First-principles data

Q: What does PBEsol give for Pd2AuTe6 (space group P-31m) (+1.2% biaxial strain in the (0001) plane)?
A: The mean density of states in a window of roughly ±0.2 eV centred on E_F is 0.516 states/eV per atom, the E_strain is 2.381 meV atom⁻¹ and the ⟨σ_∥⟩ (tension positive) is 1.362 GPa.

Q: What does r2SCAN give for ordered Sn0.6Si0.1Ge0.3 (space group Imm2) (pressurized to 1 GPa)?
A: The longest Si–X distance (X = first-shell neighbor) is 2.614 Å and the dilatation ΔV/V is -1.835 %.